First-principles data

- triclinic Cu₂CaGeS₂Te₂ (P1): DFT (r2SCAN) theoretical direct gap Eg,dir 1.173 eV
- orthorhombic niobium pentoxide (Nb₂O₅) (Pnma): hybrid DFT (HSE06) theoretical bandgap 4.45 eV; vs experimental value: Nb2O5 (phase not stated): band gap = 3.4 eV (approximate)
- tetragonal Nb₂VMo (P4/mmm): HSE12s lowest optical phonon frequency at Γ (imaginary shown as negative) 87.96 cm⁻¹
- orthorhombic TiNbRh₆In₄ (Cmmm): PET-MAD-S 1.6 (machine-learned potential) (remark: doubtful: it relaxed to a cell whose proportions differ from the given one's by over 8%) mean atomic volume 16.3 A^3/atom
- tetragonal PdAu₂Zn₅ (I4/mmm): DFT (r2SCAN) E_f -0.26 eV per atom
- rhombohedral K₂ScTlCl₆ (R3), ordered R3 structure with 80% unlike-atom pairs: hybrid DFT (HSE06) theoretical bandgap 4.95 eV
- monoclinic InGa₅Al₂As₈ (C2): hybrid DFT (HSE06) theoretical bandgap 1.41 eV
- trigonal V₄MoSi₃C₈ (P3m1): PET-OMat-S (machine-learned potential) B0 195 GPa
- cubic YAuPd₄ (F4̄3m): DFT (r2SCAN) (remark: without LO-TO splitting) highest-frequency Γ mode without LO–TO splitting 300 cm⁻¹
- LaMn12 (I4/mmm): DFT-PBEsol (remark: doubtful) magnetization M 0.23 μB/atom
- tetragonal AgCuIn₂S₄ (I4̄2m), +2.25% [001]/[110] shear strain: PBEsol+D3(BJ) total energy per atom referenced to zero strain 0.898 meV/atom, tangential stress 0.603 GPa
- tetragonal UAu₂Si₂ (P4/nmm): PBEsol+SOC (remark: not the ground state) magnetization M 0.43 μB/atom
- trigonal Al₃Cu₃SeS₅ (P31m), using the Sc₃Cu₃SeS₅ cell parameters: DFT (r2SCAN) CBM effective mass 0.36 m0
- cubic Rb₃NiH₆ (Fm3̄m): DFT (r2SCAN) polycrystalline Poisson's ratio ν (Hill average) 0.294, longitudinal wave velocity of the polycrystalline aggregate 3.258 km s⁻¹, shear sound speed (polycrystalline) 1.761 km s⁻¹, Debye temperature from elastic constants 231.8 K
- rhombohedral PbGe₈C (R3m): MACE-MPA-0 (machine-learned potential) B0 57 GPa
- trigonal ReSn₂S₂Se₄ (P3m1): r2SCAN+rVV10 mean atomic volume 23.5 A^3/atom